Simulation summary

r²SCAN molecular dynamics predicts that one impact of a neutral 50 eV Ar atom on (100)-oriented Si slab with a 2×1 reconstruction and every dimer atom singly terminated by F (incidence angle 55° to the normal, impact parameters 1.84 Å (F, 1.5 Å above the top) and 1.23 Å (F, 1.5 Å above the top), 0 K, depth zero at the highest host atom, positive inward, negative outward) (remark: one trajectory, not a mean) has an instantaneous projectile kinetic energy (t = 421.3 fs) of 0.74 eV.
r2SCAN predicts that an extra Co atom in amorphous Zr2Al2O7 (Fermi level at mid-gap) (remark: not checked against measurements; a learned potential made the glass) has a thermodynamically stable charge state of 2 e.
harmonic transition-state theory on optB88-vdW//rev-vdW-DF2 predicts that the reaction Rh(C2H4)(acac)* → Rh(acac)* + C2H4* on Rh(100) (acac: acetylacetonate) (remark: the same calculation in rev-vdW-DF2 missed its lab check on barriers) has a log10 of the forward rate coefficient in s⁻¹ at 200 °C of 6.6, a log10 of the forward rate coefficient in s⁻¹ at 300 °C of 7.7, a log10 of the forward rate coefficient in s⁻¹ at 400 °C of 8.4 and a log10 kb (s⁻¹ per site, unit coverages) at 300 °C of 8.8.
RPBE predicts that Ni migration by the vacancy mechanism in α-Ti (P63/mmc) (path: the lowest for long-range travel within one plane, on Ti's site, paired with a vacancy of Ti) (remark: a rival form or path lies close; the same calculation in PBEsol missed its lab check) has a migration volume (positive if pressure raises the barrier) of 3.1 Å³, a strain derivative of the migration barrier for biaxial strain in the (001) plane (tensile positive) of -40 meV/%, a lower limit over orientations of the slope of hopping barrier versus tensile strain, uniaxial loading along [100] of -26 meV/% and a largest (most positive) strain coefficient of the migration energy among orientations, under uniaxial tension along [100] of 16 meV/%.
binary-encounter-Bethe (BEB) theory on G0W0 levels//ωB97X-D3(BJ) gives gaseous ReO2Cl (name: chlorodioxorhenium) (remark: not checked against measurements) a total electron impact ionisation cross-section at 70 eV of 10.6 Å², a total electron impact ionisation cross-section at 100 eV of 10.6 Å², a total electron impact ionisation cross-section at 200 eV of 8.80 Å², a total electron impact ionisation cross-section at 500 eV of 5.36 Å² and a total electron impact ionisation cross-section at 1000 eV of 3.30 Å².
HSE06 gives Fe on Ga's site next to interstitial N in wurtzite GaN (P63mc) (in its lowest form at each charge) (remark: not checked against measurements) a formation enthalpy change ΔHf of the defect (q = +1, EF = E_VBM) at -1.5% hydrostatic volumetric strain of 225 meV, a formation enthalpy change ΔHf of the defect (q = +1, EF = E_VBM) at +1.5% hydrostatic volumetric strain of -221 meV, a formation enthalpy change of the defect in charge state +1 with -2% equibiaxial strain in the (001) plane, Fermi energy at the valence-band edge of 621 meV, a formation enthalpy change of the defect in charge state +1 with +2% equibiaxial strain in the (001) plane, Fermi energy at the valence-band edge of -482 meV, a change in defect formation energy at -1% strain under uniaxial stress along [100] for charge state +1, most favorable orientation, Fermi level at the VBM of 83 meV and a change in defect formation energy at +1% strain under uniaxial stress along [100] for charge state +1, most favorable orientation, Fermi level at the VBM of -98 meV.
DD-r²SCAN predicts that the complex formed by F incorporated on the O sublattice and C incorporated on the Si sublattice in α-quartz silicon(IV) oxide (P3_221, No. 154) (net magnetization 1 μB (q = 0), 0 μB (q = -1), metastable geometry for q = -1) (remark: it has rearranged away from the named sites; such barriers missed their lab check, and real ones can be far lower) has a ΔEb for electron capture, q = 0 (classical, from potential energy curves along the configuration coordinate) of 0.00 eV and a nonradiative electron capture barrier in the Marcus approximation, charge state 0 before capture of 0.00 eV.
G0W0@ωB97X-D3(BJ)//ωB97X-D3(BJ) gives gaseous Hf(EtCp)(NMe2)2 (name: bis(dimethylamido)(ethylcyclopentadienyl)hafnium) (remark: not checked against measurements) a BE of occupied level 13 (levels counted from the highest, degeneracies grouped) of 14.5 eV, a BE of occupied level 14 (levels counted from the highest, degeneracies grouped) of 14.7 eV, a BE of occupied level 15 (levels counted from the highest, degeneracies grouped) of 15.1 eV, a BE of occupied level 16 (levels counted from the highest, degeneracies grouped) of 15.6 eV, a BE of occupied level 17 (levels counted from the highest, degeneracies grouped) of 16.7 eV and a BE of occupied level 18 (levels counted from the highest, degeneracies grouped) of 17.6 eV.
r²SCAN+rVV10 gives a C atom (in C2H6ClSi; bonded to 3 H and Si; one of 2 alike) of reacted SiMe2Cl2 (split into C2H6ClSi (on O) and Cl (on Hf)) on amorphous HfO2 surface at a coverage of 6.7 OH per nm² (at a coverage of 0.84/nm²) (remark: one small patch, and a learned potential made the glass; other products may be lower) an internuclear distance of the carbon-hydrogen bond of 1.09 Å, an internuclear distance of the carbon-silicon bond of 1.85 Å and a height relative to the topmost heavy atom of the surface before adsorption of 2.2 Å.
DD-r²SCAN gives Cu incorporated on the Hf sublattice in hafnon (hafnium(IV) silicate) (overall spin moment 4 μB when the defect charge is +1, 3 μB when it is 0) (remark: the same atoms are lower as another defect; the spin is unsure) a trap level Et − Ev (+1/0) of 1.32 eV and a trap depth Ec − Et (+1/0) of 7.26 eV.
r2SCAN gives a Zn atom (bonded to 4 O; 3.54 Å from the defect) at interstitial H (charge +1; as a hydroxyl; nearest metals Zn at 2.5 Å, Zn at 2.6 Å, In at 2.8 Å, In at 2.8 Å and In at 3.2 Å) in non-crystalline In–Ga–Zn oxide with [In]:[Ga]:[Zn] = 2:1:2 (remark: not checked against measurements; a learned potential made the glass; includes a lasting rearrangement of the glass; without the cell's charged background, about 0.2 eV higher per unit of positive charge; with the core hole its sign may differ) an initial-state ΔBE(Zn 1s) vs. the Zn mean in the defect-free film of 0.50 eV and an initial-state chemical shift of the Zn 1s XPS binding energy from the same atom's defect-free value of -0.12 eV.
r²SCAN+rVV10 + harmonic transition-state theory on rescaled rev-vdW-DF2 geometries and vibrations gives near-surface diffusion of N deeper into Si/Ti-terminated Ti5Si3(0001) (2.1 N/nm², most stable site at depth ≤ 2.15 Å → most stable site at 2.15–4.3 Å depth) (remark: not checked against measurements; the slab may have a lower magnetic state) a common logarithm of the first-order rate constant (s⁻¹) at 200 °C of -25.2, a common logarithm of the first-order rate constant (s⁻¹) at 300 °C of -18.5 and a common logarithm of the first-order rate constant (s⁻¹) at 400 °C of -13.8.
ωB97X-D3(BJ) gives the prereaction complex for gas-phase formation of Ti(OH)4 and HI from Ti(OH)3I and H2O by protonolysis (in the singlet electronic state) a distance between the H and I atoms that become bonded in the reaction of 2.77 Å and a MBO of the H–I bond that forms in the reaction of 0.04.
HSE06 gives Ni incorporated on the Y sublattice in cubic yttrium(III) oxide (charge 0, spin 1/2, on the Y site with 6 O at a mean 2.28 Å, about Ci symmetry, nucleus: Y with 6 O at 2.23 to 2.34 Å, 3.96 Å from the atom with the most spin, mean of 2 alike) (remark: hardly checked against measurements for such a metal; the isotropic part lacks core polarization) an yttrium-89 principal hyperfine coupling closest to zero of 0.07 MHz, a ⁸⁹Y HFC principal value (middle in magnitude) of 0.21 MHz and a ⁸⁹Y HFC principal value (largest in magnitude) of 1.02 MHz.
r²SCAN+rVV10//rev-vdW-DF2 gives the reaction Al(CH3)2Cl* → Al(CH3)Cl* + CH3* on Al/Ni-terminated NiAl(110) precovered with 3.0 Me-amd per nm² (1.64 nm² cell, Me-amd: N,N'-dimethylacetamidinate) (remark: the same calculation in rev-vdW-DF2 missed its lab check on clean surfaces' barriers; it binds differently on the clean surface; the clean surface's cell may differ in width) a coverage-induced shift of the transition-state energy from its clean-surface value, both relative to the gas phase of 0.88 eV.
rev-vdW-DF2 predicts that the reaction Si3H8* → SiH3SiH2* + SiH3* on Si-terminated NbSi2(10-12) precovered with 7.8 CH3O per nm² (slab cell with a surface area of 1.53 nm²) (remark: this method missed its lab check on clean surfaces' barriers; the surface itself rearranges; an adsorbed state may be short-lived; the layer rearranges into a higher form than its reference, and a lower one may exist; only an estimate, as no saddle converged) has an Ea,rev (from separately adsorbed products) of 1.71 eV.
r2SCAN gives interstitial Ti in zinc-blende GaAs (F-43m) (net spin 2 μB at charge +2 and 3 μB at charge +1) (remark: such values missed their lab check) a PL band width W(0 K) for electron capture by the +2 state of 0.11 eV and a FWHM at 0 K of the luminescence from hole capture by a centre of charge +1 of 0.10 eV.
RPBE on rescaled PBEsol geometries predicts that the step along [011] on the (100) surface of Co (Fm-3m) (unreconstructed, one layer high, from the vicinal (5 -1 1) surface with terraces 6.1 Å wide) (remark: such dipoles came out smaller than the few measured ones) has a dipole moment per step-edge period μ_step (positive for a work function decrease) of 0.052 D.
r²SCAN on r²SCAN+rVV10 geometries predicts that the reaction Sr-O + H2 → Sr-H + H-O of one molecule with one Sr-O bond in non-crystalline SrTiO3 (one 2.54 Å bond, chosen for its low-lying saddle point, between the attacked Sr (bonded to 7 O) and the leaving O (bonded to 1 Ti and 3 Sr, at 100°, 104° and 146° to the bond)) (remark: barely checked against measurements; a learned potential made the glass; other bonds change too; probably about 0.2 eV too low, to judge by coupled cluster on molecules; the search is unsure in glasses with a metal; reducing the cations instead may be far more favourable; the attacked bond doesn't fully break) has a reaction barrier measured from the free molecule and the empty glass of 0.39 eV.
HSE06 predicts that Y on Ge's site next to Y on Ge's site in alpha-quartz GeO2 (P3121) (charge -1, spin 1/2, about C1 symmetry, nucleus: O with 2 Ge at 1.74 to 1.75 Å, 2.65 Å from the atom with the most spin) (remark: this charge is never the stable one) has an isotropic hyperfine parameter a for ¹⁷O of -1.77 MHz, a ¹⁷O anisotropic HFCC A_aniso (A∥ = A_iso + 2A_aniso) of -6.18 MHz, an e²qQ/h for ¹⁷O of -7.68 MHz, a nuclear quadrupole coupling asymmetry η of 0.58, an atomic spin population (Voronoi partitioning) of 0.031 electrons and a p contribution to the site's PAW-sphere spin magnetisation of 0.028 electrons.
ωB97M-V//PBE0-D3(BJ) predicts that the gas-phase reaction Fe(CO)4(CNMe) → Fe(CO)4 + CNMe (CNMe: methyl isocyanide) (remark: this method missed its lab check; unsure, as CCSD(T) disagrees; a ground state's spin is unsure) has a ΔG (700 K, 1 bar) of 28 kJ/mol.
HSE06 ΔSCF on r²SCAN+rVV10 geometries predicts that a surface O atom (bonded to Cu, and to C and Ga of the adsorbate; 1.1 Å above the adsorbate-free surface's top heavy atom) beside reacted GaMe3 (split into C2H6Ga (on O) and CH3O (with O from the slab, with no bond to the surface)) on bare Cu2O(111) (coverage 0.81 per nm²) (remark: its lab check passed, but had no case like this; another termination may be more stable; the surface is metastable, as it has a lower form; includes a rearrangement of the slab; other products may be lower) has an EB(O 1s) (adsorbate-free surface E_vac = 0, calibrated to one experimental line) of 536.52 eV and an O 1s CLS relative to the substrate component of 0.85 eV.
r2SCAN predicts that Ti on the Ni site at the (111) twin boundary in MnP-type NiSi (solute coverage of 0.88 nm⁻²) has a shortest titanium-silicon distance of 2.51 Å, a shortest titanium-nickel distance of 2.69 Å and an increase in normal expansion over the pure, solute-free grain boundary of 0.02 Å.
LDA gives scandium and vanadium co-doped ZrO2, antipolar orthorhombic phase (Pbca), at 6.25% and 6.25% of cation sites, respectively (no applied stress, one SQS realization with cell contents Zr28Sc2V2O64) (remark: not checked against measurements) a relative energy (polar Pca2_1 phase = 0) of -6.3 meV per formula unit.